First-principles data

When tricopper antimonide (P6_3/mmc) is calculated with r2SCAN meta-GGA, the formation energy is 0.09 eV/atom. Experiment gives Cu3Sb (phase not stated) a formation enthalpy of -2.5 kcal/mol (298 K). We ran r2SCAN meta-GGA on OsP3O9 (P-1) and found that its formation energy is -1.91 eV/atom. When La2Rh3CuGe4 (P-4m2) is calculated with r2SCAN meta-GGA, the formation energy is -0.81 eV/atom. We ran r2SCAN+U+rVV10 on Rb6VCl8 (Fm-3m) and found that its formation energy is -2.08 eV/atom. We ran r2SCAN meta-GGA on Sc4RhIr (C2/c) and found that its formation energy is -0.75 eV/atom. When SrPdPtO6 (P312) is calculated with r2SCAN meta-GGA, the formation energy is -1.06 eV/atom. We ran r2SCAN meta-GGA on La9In2Ga (P4/mmm) and found that its formation energy is -0.36 eV/atom. We ran r2SCAN meta-GGA on RaSi6N8 (Imm2) and found that its formation energy is -1.30 eV/atom. When Sr3Fe2Ge3O12 (Ia-3d) is calculated with r2SCAN+U, the formation energy is -2.39 eV/atom. When Cu2Ti3V(PO4)6 (P1) is calculated with r2SCAN+U, the formation energy is -2.55 eV/atom. We ran r2SCAN meta-GGA on LaAgCdAs2 (P3m1) and found that its formation energy is -0.84 eV/atom. When LiCoPtS4 (Imma) is calculated with r2SCAN meta-GGA, the formation energy is -0.72 eV/atom.